DFT results

Formula & Case & Theory & Remark & Result \\
\hline
gas-phase reaction Ni(acac)2 → Ni(acac)(CH3) + CH3C(O)CHCO & acac: acetylacetonate & rev-vdW-DF2//PBE0-D3(BJ) & the same calculation in ωB97M-V missed its lab check on main-group barriers; the saddle lies below the separated products; a ground state's spin is unsure; a bond opens before this saddle, over an unknown barrier; the products need a change of spin & activation enthalpy at 298 K (one step) 158.8 kJ/mol \\
gas-phase reaction TiBr4 + H2S → TiBr3(SH) + HBr & - & PBE0-D3(BJ) & not checked against measurements; the barrier from the reactants' complex may be much higher & activation enthalpy at 298 K (one step, from separated reactants) 71.8 kJ/mol; activation entropy at 298 K and 1 bar (one step, from separated reactants) -131 J/(mol K) \\
the gas-phase reaction AlH(CH3)I → Al(CH3) + HI & - & ωB97M-V//PBE0-D3(BJ) & this method missed its lab check on main-group barriers & activation enthalpy at 298 K (one step) 259.2 kJ/mol \\
gas-phase reaction HfCl3(O2CH) → HfHCl3 + CO2 & - & ωB97M-V//PBE0-D3(BJ) & not checked against measurements & activation enthalpy at 298 K (one step) 177.1 kJ/mol; Gibbs energy of activation at 298 K and 1 bar (one step) 178 kJ/mol; Gibbs energy of activation at 500 K and 1 bar (one step) 178 kJ/mol; Gibbs energy of activation at 700 K and 1 bar (one step) 179 kJ/mol \\
gas-phase reaction SiH(CH₃)₃ + N₂H₄ → SiH(CH₃)₂(NHNH₂) + CH₄ & - & PBE0-D3(BJ)//ωB97X-D3(BJ) & the same calculation in ωB97M-V missed its lab check on activation energies & activation enthalpy at 298 K (from separated reactants, singlet path) 181.8 kJ/mol \\
gas-phase abstraction from InF₃ by atomic hydrogen to form InF₂ and HF & - & CCSD(T)//ωB97X-D3(BJ) & the same calculation in ωB97M-V missed its lab check on activation energies; its basis overbinds saddles with such heavy atoms, so the barrier is probably too low & activation enthalpy at 298 K (from separated reactants, doublet path) 3.9 kJ/mol \\
the gas-phase reaction AsH2Cl → AsH + HCl & - & ωB97M(2)//PBE0-D3(BJ) & not checked against measurements; the products need a change of spin & activation enthalpy at 298 K (one step) 237.3 kJ/mol \\
gas-phase reaction VI4 + H2O → VI3(OH) + HI & - & CCSD(T)//PBE0-D3(BJ) & not checked against measurements; the program warned about an electronic state; the barrier from the reactants' complex may be much higher & activation enthalpy at 298 K (one step, from separated reactants) 48.5 kJ/mol \\
gas-phase reaction CH3NC(CH3)NCH2 → CH3NCCH2 + CH2NH & - & r²SCAN-D4//PBE0-D3(BJ) & the same calculation in ωB97M-V missed its lab check on main-group barriers & activation enthalpy at 298 K (one step) 276.0 kJ/mol \\
gas-phase reaction AlH2(NEtMe) → AlH + HNEtMe & - & PBE0-D3(BJ) & not checked against measurements & activation enthalpy at 298 K (one step) 264.2 kJ/mol; activation entropy at 298 K and 1 bar (one step) -2 J/(mol K) \\
gas-phase reaction AlH2(NEt2) → AlH + HNEt2 & - & r²SCAN-D4//PBE0-D3(BJ) & not checked against measurements; the program warned about an electronic state & activation enthalpy at 298 K (one step) 258.2 kJ/mol \\
the gas-phase reaction MoO2Br2 + Si(NH2)4 → MoO(OSi(NH2)3)(NH2)Br2 & second reactant: a molecular model of an amino group; surface modeled: silicon nitride & ωB97M-V//ωB97X-D3(BJ) (ωB97X-V for some structures) & not checked against measurements; another of the model's groups binds in the highest saddle, which may lie too low & activation enthalpy at 298 K (from separated reactants, singlet path) -12.3 kJ/mol \\
formation of SiHCl₂SiHCl₂ from SiH₂Cl₂ and SiCl₂ via gas-phase insertion & - & r²SCAN-D4//ωB97X-D3(BJ) & the same calculation in ωB97M-V missed its lab check on activation energies & activation enthalpy at 298 K (from separated reactants, singlet path) 43.1 kJ/mol \\
gas-phase reaction Fe(dmap)2 + H2O → Fe(OH)(dmap) + Hdmap & dmap: 1-dimethylamino-2-propoxo & ωB97M(2)//PBE0-D3(BJ) & not checked against measurements; the saddle lies below the separated products; a ground state's spin is unsure; the reactants first form a complex; the barrier from the reactants' complex may be much higher & activation enthalpy at 298 K (one step, from separated reactants) -26.7 kJ/mol \\
the gas-phase addition MoOCl3 + SiH4 → MoH(SiH3O)Cl3 & - & PBE0-D3(BJ)//ωB97X-D3(BJ) & not checked against measurements & activation enthalpy at 298 K (from separated reactants, doublet path) 58.1 kJ/mol \\
the gas-phase addition MoO2Cl2 + CH3OH → MoO(CH3O)(OH)Cl2 & - & PBE0-D3(BJ)//ωB97X-D3(BJ) & not checked against measurements & activation enthalpy at 298 K (from separated reactants, singlet path) 56.2 kJ/mol \\